First-principles data

[revTPSS] Al5Cu2RuAgNi [Cm] (remark: doubtful: it includes the strain energy of another functional's geometry): energy of mixing from NiAg2Cu2Al5 and NiRu2Cu2Al5 in the Cm structure = -11.63 meV/atom